First-principles data

Calculations on Ni4GeAs3 [P63/mmc] with r2SCAN+rVV10 yield a calculated bandgap energy of 0.0 eV.